DFT results

We ran r2SCAN+rVV10 on zincblende gallium(III) phosphide [F-43m] and found that its magnetic moment is 0.0 μ_B/atom.
When cubic Ca3AsCl3 [Pm-3m] is calculated with r2SCAN meta-GGA, the mass density is 2.64 g/cm³, the energy above the lowest-energy combination of other phases is -24 meV/atom and the cohesion energy is 4.17 eV atom⁻¹.
When F-43m GaAs(110) on Pbam Bi2Al4O9(010) is calculated with r2SCAN+rVV10 with HSE06 band edges, the valence-band offset (GaAs minus Bi2Al4O9) is 2.59 eV and the conduction-band offset (GaAs minus Bi2Al4O9) is 0.0360 eV.
When orthorhombic Sr2SnS4 (100) covered by cubic Lu2O3 (110) is calculated with r2SCAN+rVV10 with HSE06 band edges, the valence-band offset (Lu2O3 minus Sr2SnS4) is 0.385 eV and the conduction-band offset (Lu2O3 minus Sr2SnS4) is 2.51 eV.
We ran r2SCAN+rVV10 with HSE06 band edges on a cubic Al (110)/monoclinic LaVO4 (001) stack (remark: this method failed a lab check: a barrier's change between two metals on one substrate) and found that its φBn is 0.615 eV and its φBp is 4.50 eV.
When orthorhombic Ti6Ge5 (010) on monoclinic As2Te3 (100) is calculated with r2SCAN+rVV10 (remark: this method failed a lab check: work of separation), the ideal work of separation is 2.07 J m-2.
When tetragonal TiAlN2 (001) [rock salt (100)] on hexagonal Mg (0001), coincidence cell 2 is calculated with r2SCAN+rVV10, the ideal work of separation is 1.39 J m-2, the shortest nearest-neighbour distance across the interface is 2.37 Å and the work function difference (TiAlN2 minus Mg) is -2.19 eV.
When Ni (100)/WS2 monolayer is calculated with r2SCAN+rVV10, the work per unit area to rigidly separate the interface is 1.50 J m-2, the height of the monolayer above the substrate surface is 2.03 Å, the WF of the contact is 5.07 eV and the vacuum level shift on adding the 2D layer is -0.434 eV.